DFT results

HSE06+D3 run on C11H8BrN3O [P-1], at 1 GPa finished: calculated direct gap Eg,dir = 3.241 eV